Calculations on Sn3Sb2As in I4/mmm with PET-OMAD-S (machine-learned potential) (remark: without LO-TO splitting) yield an ω_max(Γ) of 139 cm^-1. Calculations on Tl2WCl4Br2 in No. 12 with PET-OMat-S (machine-learned potential) (remark: without LO-TO splitting) yield an ω_max(Γ) of 318 cm^-1. With rVV10, we obtain for MgPb2I6 in No. 12 (remark: without LO-TO splitting) an ω_max(Γ) of 189 cm^-1. With PBEsol, we obtain for PbSn5Te6 in No. 12 (remark: without LO-TO splitting) an ω_max(Γ) of 119 cm^-1. With PET-OMat-S (machine-learned potential), we obtain for Ta2WMo8 in C2/m (remark: without LO-TO splitting) an ω_max(Γ) of 250 cm^-1. Calculations on La3Rh2AgIn3 in No. 189 with PET-MAD-S 1.6 (machine-learned potential) (remark: without LO-TO splitting) yield an ω_max(Γ) of 165 cm^-1. With SevenNet-0 (machine-learned potential), we obtain for BaMn2C2 in No. 139 (remark: without LO-TO splitting) an ω_max(Γ) of 522 cm^-1. Calculations on SrAg2In5 in Immm with PBEsol (remark: without LO-TO splitting) yield an ω_max(Γ) of 164 cm^-1.